Computed values

Within r2SCAN meta-GGA, NiAu (P4/nmm) is found to have a lattice constant a of 2.824 Å, a lattice constant c of 7.062 Å, a density of 15.07 g/cm³, a mean distance to the nearest neighbour of 2.530 Å and a shortest distance between two atoms of 2.390 Å.
Within GGA-PBEsol, a neutral interstitial B atom in Y8Ru (P-62m) (27-atom supercell) is found to have a density of states within about 0.4 eV of the Fermi level of 1.187 states/eV per atom.